First-principles data

[r²SCAN] rhombohedral Rb2PdTe3O12 [R-3m, No. 166]: formation enthalpy = -1.20 eV atom⁻¹
[r2SCAN+rVV10] monoclinic CsRbSiS3 [C2/m, No. 12]: formation enthalpy = -1.34 eV atom⁻¹
[r2SCAN+rVV10] C14H10F6N2 [P-1]: formation enthalpy = -0.36 eV atom⁻¹
[r²SCAN] tetragonal MnNiGa2 [P4/mmm, No. 123]: formation enthalpy = -0.29 eV atom⁻¹